At the r²SCAN+rVV10 level, Bi2Eu (Cmcm) shows an elastic constant C44 of 25.9 GPa, an elastic constant C55 of 37.3 GPa and an elastic constant C66 of 22.5 GPa.

At the r²SCAN level, Ru5SnTi4 (P4/mmm) shows a N(EF) including spin-orbit coupling of 0.15 per eV per atom.

According to r²SCAN, Ti2GaSb3 (P-4m2) has a magnitude of the Ga quadrupole coupling constant of 32.5 MHz and a Ga NQR frequency ν_NQR (highest line) of 16.2 MHz.

At the r²SCAN level, CaZrAs2 (R-3m) shows a density of states at the Fermi energy of 0.12 per eV per atom.

According to r²SCAN, Ir2W (Cmcm) has a color coordinate L* of 80, a CIELAB a* of 0.00, a b* of -1 and a CIELAB chroma C* of 1.

According to r²SCAN+U, Cu2CrF6 (Pnnm) has a μ_0M_s of 0.20 T and a P(EF) of 100 %.

According to r²SCAN, AgCuV2O6 (C2/c) has a principal EFG component Vzz at the Ag site of -2.05 ×10²¹ V/m², an Ag-site field-gradient asymmetry parameter of 0.48, a principal EFG component Vzz at the Cu site of -3.12 ×10²¹ V/m², a Cu-site field-gradient asymmetry parameter of 0.76, a magnitude of the Cu quadrupole coupling constant of 16.6 MHz and a Cu NQR frequency ν_NQR (highest line) of 9.07 MHz.

According to r²SCAN+rVV10, Cs3PbCd2Cl9 (P-3m1) has a hole effective mass in the ab plane of 0.72 m_0 and a hole effective mass along the c axis of 0.82 m_0.

At the r²SCAN+rVV10 level, the 121Sb Mössbauer spectrum of MgSb6Sc5 (C2/m) shows an average Mössbauer isomer shift (IS) referenced to InSb of 1.08 mm/s.

At the r²SCAN level, Ga2La2PdPt3 (P3m1) shows an atomic volume of 20.7 Å³/atom.

According to r²SCAN, CrMo8W2 (C2/m) has an elastic constant C11 of 464 GPa, an elastic constant C12 of 147 GPa, an elastic constant C13 of 158 GPa, an elastic constant C22 of 469 GPa, an elastic constant C23 of 149 GPa and an elastic constant C33 of 469 GPa.

At the r²SCAN level, Pt9TiZn2 (P4/mmm) shows a density of states at the Fermi energy of 0.77 per eV per atom.

According to r²SCAN+U, CuMn2O24P6Ti3 (P1) has an atomic volume of 12.3 Å³/atom.

At the r²SCAN level, Co2FeGa3 (P4/mmm) shows a G-modulus of 80.8 GPa, a modulus of elasticity of 207 GPa, a Poisson's ratio σ of 0.28, a D_calc of 8.80 g/cm³, an inverse volume compressibility of 154 GPa and a universal elastic anisotropy index of 0.42.

According to r²SCAN, Y6NiIn2 (P-62m) has a ρλ along the worst axis of 59.9 ×10⁻¹⁶ Ω m² and a transport spin polarisation of 9 %.

At the r²SCAN level, YScGa (P-62m) shows a minimum scandium–gallium bond distance d_min of 2.85 Å and a minimum yttrium–gallium bond distance d_min of 3.13 Å.

According to r²SCAN, Ag5F2Se (Cm) has a σ_abs/V for a small spherical nanoparticle in water at λ = 400–700 nm of 17 μm²/μm³ and a σ_abs/V for a small spherical nanoparticle in water at λ = 700–1350 nm of 4.0 μm²/μm³.

At the r²SCAN+rVV10 level, AgCuBr2 (Cm) shows a mdh* of 3.1 m_0, an effective DOS Nv (T = 300 K) of 1.3e+20 cm⁻³ and a VB1–VB2 splitting of 0.44 eV.

At the r²SCAN shifted to the HSE06 gap level, BiO4V (Pnna) shows an index of refraction for a-polarized light (589 nm) of 2.44, a refractive index nb at 589 nm of 2.62 and a refractive index n in the crystallographic c direction at λ = 589 nm of 2.64. In experiments on BiO4V (phase not stated), the refractive index is 2.45 (at 670 nm, mean index).

At the r²SCAN+rVV10 level, F6H6O2Zr (C2/c) shows a VB1–VB2 splitting of 0.00 eV.

At the r²SCAN level, Ca2HfRh5Si2 (P4/mbm) shows a color coordinate L* of 72, a CIELAB a* of 1, a b* of 6 and a CIELAB chroma C* of 6.

According to r²SCAN, AgIn5 (P4/mmm) has an imaginary dielectric function ε2 (interband only) at 0.5 eV of 108, an imaginary dielectric function ε2 (interband only) at 0.75 eV of 67, an imaginary dielectric function ε2 (interband only) at 1 eV of 45, an imaginary dielectric function ε2 (interband only) at 1.25 eV of 33, an imaginary dielectric function ε2 (interband only) at 1.5 eV of 29 and an imaginary dielectric function ε2 (interband only) at 2 eV of 13.

According to r²SCAN, Cl8Mg3Na2 (R-3m) has a VB1–VB2 splitting of 0.00 eV.

At the r²SCAN level, AsCa5Si2 (I4/mcm) shows a mean Bader basin volume V_Bader of Ca of 16.1 Å^3, a mean Bader basin volume V_Bader of Si of 37.6 Å^3 and a mean Bader basin volume V_Bader of As of 47.8 Å^3.

According to r²SCAN, FeMnPt3 (C2/c) has an abs(m_spin) on Mn (SOC) of 3.92 μ_B and an abs(m_spin) on Fe (SOC) of 3.42 μ_B.

According to r²SCAN, MgScZn2 (Cmcm) has a Re εr at 633 nm wavelength of -5.1 and an imaginary relative permittivity (2nk) at 633 nm of 14.

According to r²SCAN, AsN2S3Sc6 (C2/m) has a mean Bader basin volume V_Bader of Sc of 10.2 Å^3, a mean Bader basin volume V_Bader of As of 25.8 Å^3, a mean Bader basin volume V_Bader of N of 16.4 Å^3 and a mean Bader basin volume V_Bader of S of 24.1 Å^3.

At the r²SCAN level, Ga4Pd3TiY2 (P-4m2) shows a minimum palladium–gallium bond distance d_min of 2.47 Å, a minimum titanium–gallium bond distance d_min of 2.61 Å and a minimum yttrium–gallium bond distance d_min of 3.10 Å.

At the r²SCAN level, AsFRuSr (P4/nmm) shows an imaginary dielectric function ε2 (interband only) at 0.5 eV of 1.6, an imaginary dielectric function ε2 (interband only) at 0.75 eV of 4.4, an imaginary dielectric function ε2 (interband only) at 1 eV of 4.0, an imaginary dielectric function ε2 (interband only) at 1.25 eV of 4.3, an imaginary dielectric function ε2 (interband only) at 1.5 eV of 4.1 and an imaginary dielectric function ε2 (interband only) at 2 eV of 14.

At the r²SCAN level, ordered BaAu2In0.5Ga1.5 (P-4m2) shows an unscreened intraband plasma energy of 4.54 eV, an unscreened plasma energy (minimum over polarisation directions) of 3.92 eV, a lowest plasmon energy ħω_pl of 10.66 eV, a LSPR quality factor −ε′/ε″ (λ = 633 nm) of 0.62, a solar energy absorption of an opaque layer of 34 % and a luminous transmittance T_lum for a 10 nm thin film of 26 %.

According to r²SCAN+rVV10, IrSr (R-3m) has a PDOS(EF) of strontium 4d orbitals per eV per atom of Sr of 0.43 and a PDOS(EF) of iridium 5d orbitals per eV per atom of Ir of 0.78.

According to r²SCAN, ordered CaIn0.5Al0.5F4 (P2/m) has an effective mass of conduction electrons along a direction inclined 6° to the reciprocal lattice vector a* of 0.46 m_0, a me* at 6° from c of 0.93 m_0 and an electron effective mass along [010] of 3.0 m_0.